Simulation summary

W2CoNi (Pmmm, orthorhombic), same cell size and shape as W2PtNi | PBE | mean distance to the closest neighbouring atom 2.688 Å | Co-site bond length averaged over the 12 nearest neighbours 2.740 Å
GeSi3O8 (Cmmm, orthorhombic) | HSEsol | calculated VBM–CBM gap 5.75 eV